With phonons alone in r2SCAN, at 300 K, we obtain for ScAu₄ [#87] an electron λ_mfp (300 K, r2SCAN) of 16.4 nm. With r²SCAN, we obtain for Ta2NbVIr4Ge4 [I-42m] a net magnetization of 0.00 μB/atom. With r²SCAN, we obtain for BiScCl₆ [#5] a B_0 of 10 GPa. With r²SCAN, we obtain for zincblende boron nitride (temperature: 300, carriers: holes, doping: 19) a hole mobility μ_h at 300 K along the second-highest-mobility axis (AMSET) of 423 cm² V⁻¹ s⁻¹, a fraction of hole scattering due to polar phonons in the pure crystal at 300 K of 11 %, a polar optical phonon scattering rate of holes in the pure crystal at 300 K of 0.7 per ps, a hole drift mobility μ computed using AMSET at a carrier density of 10¹⁹ cm⁻³ and 300 K of 63 cm² V⁻¹ s⁻¹, an electrical conductivity σ computed with AMSET for 10¹⁹ cm⁻³ hole doping at 300 K of 100 S/cm and a peak thermoelectric power factor (PF) for holes along the most favorable axis calculated with AMSET at 300 K of 45.4 μW/(cm K²). Calculations on TlLaMo₂O₈ [#82] with r²SCAN yield a B_0 of 73 GPa. With r²SCAN, we obtain for MgNbB₄ [#51] a modulus of rigidity (G) of 212 GPa and a modulus of elasticity of 484 GPa. Calculations on ZnGaF₅ [#2] with r²SCAN yield a modulus of rigidity (G) of 33 GPa and a modulus of elasticity of 86 GPa. Calculations on Cs₂WO₃(SeO₃) [#62] (temperature: 300) with Boltzmann equation in the hybrid HSE06 yield an average phonon linewidth as a percentage of frequency at 300 K from a BTE calculation at the HSE06 level of 10.16 %. Calculations on Bi2CdMnO6 [R3] with r2SCAN+U yield a modulus of rigidity (G) of 26 GPa and a modulus of elasticity of 71 GPa. With HSE06, we obtain for HgSe₂ [#152] a theoretical electronic band gap of 1.67 eV. Calculations on Mg₂ZnN₂ [#139] with r2SCANh yield a volume per atom of 11.8 Å^3/atom. With HSE06, we obtain for CaAlTiN₃ [#63] a volume per atom of 12.3 Å^3/atom.